- In3 Ir2 [P-3m1]: RPBE (remark: on (01−11)) PZC (RPBE) -0.60 V, electrochemical double layer capacitance per unit area at the RPBE level 17.7 μF/cm²
- platinum manganese (MnPt) [P4/mmm]: RPBE (remark: on (101)) PZC (RPBE) -0.05 V, electrochemical double layer capacitance per unit area at the RPBE level 18.9 μF/cm²